| Formula | Theory | net magnetization [μB per atom] |
|---|---|---|
| orthorhombic iron ditelluride | vdW-DF-cx | 0.00 |